one S atom on free-standing monolayer h-BN with a four-atom hole (one N and its three neighbours) / HSE06-D3(BJ) on r²SCAN+rVV10 geometries (remark: r2SCAN+rVV10 missed the one such barrier measured; bonds of the sheet break open; the top is no saddle, but the path's highest minimum; only between two bound sites, not for getting free; leaving the opening costs more; partly strain, at r2SCAN+rVV10's lattice constant) / ΔE‡ for passage through the sheet (from the landing site) 0.00 eV
one Zn atom on free-standing monolayer 1H-MoTe2 with two Te vacancies, one in each face and as close as they can be / rev-vdW-DF2 on r²SCAN+rVV10 geometries (remark: not checked against measurements; the path didn't fully converge; may not be converged; a trap on the path costs more to leave; assumes that the spin changes freely; leaving the opening costs more) / E_b for penetration through the sheet, from the landing site 0.66 eV
one Ca atom on free-standing single-layer h-BN with a tetravacancy (one N and its three neighbours) having 6 H-terminated rim atoms, one H each / HSE06+rVV10 on r²SCAN+rVV10 geometries (remark: not checked against measurements) / E_b for penetration through the sheet, from the landing site 1.48 eV
single Re atom on freestanding 1H-MoSe2 monolayer with one Se vacancy in the top Se layer / RPBE on r²SCAN+rVV10 geometries (remark: not checked against measurements; the top is a crossing of two electronic states; from below, a trap on the path costs more to leave; assumes that the spin changes freely; this method shows no barrier at that structure) / energy barrier for penetration through the sheet from below, measured from the landing site -0.13 eV
isolated H atom on suspended monolayer h-BN with one B monovacancy / rev-vdW-DF2 on r²SCAN+rVV10 geometries (remark: r2SCAN+rVV10 missed the one such barrier measured; the top is no saddle, but the path's highest minimum; only between two bound sites, not for getting free; leaving the opening costs more; partly strain, at r2SCAN+rVV10's lattice constant) / ΔE‡ for passage through the sheet (from the landing site) 0.00 eV
free-standing graphene membrane with a 21.8° 5-7 tilt grain boundary and one S atom / RPBE-D3(0) on r²SCAN+rVV10 geometries (remark: r2SCAN+rVV10 missed the one such barrier measured; bonds of the sheet break open; a lower site may be missing; the atom probably desorbs more easily than it passes; partly strain, at r2SCAN+rVV10's lattice constant) / ΔE‡ for passage through the sheet (from the landing site) 4.74 eV
one Ti atom on defective free-standing monolayer 1H-MoS2 (a single V_S in the upper face) under 4% biaxial tension / rev-vdW-DF2 on r²SCAN+rVV10 geometries (remark: not checked against measurements) / energy barrier for penetration through the sheet from above, measured from the landing site 2.83 eV / energy barrier for penetration through the sheet from below, measured from the landing site 1.04 eV
isolated Cd atom on substrate-free 1T-SnS2 single layer with a cross-layer S vacancy pair on nearest-neighbour top and bottom sites / RPBE on r²SCAN+rVV10 geometries (remark: not checked against measurements) / E_b for penetration through the sheet, from the landing site 0.69 eV
lone indium (In) atom on free-standing pristine monolayer h-BN, lattice stretched 4% in both in-plane directions / rev-vdW-DF2 on r²SCAN+rVV10 geometries (remark: not checked against measurements) / E_b for penetration through the sheet, from the landing site 8.04 eV
isolated Ga atom on substrate-free 1T-HfSe2 single layer with a cross-layer Se vacancy pair on nearest-neighbour top and bottom sites / rev-vdW-DF2 on r²SCAN+rVV10 geometries (remark: not checked against measurements; may not be converged; the empty opening is metastable; assumes that the spin changes freely; leaving the opening costs more) / E_b for penetration through the sheet, from the landing site 0.24 eV
one Hf adatom on free-standing 1L 1H-MoS2 with one substitutional Re (Re_Mo) / RPBE on r²SCAN+rVV10 geometries (remark: not checked against measurements) / E_b for penetration through the sheet, from the landing site 1.91 eV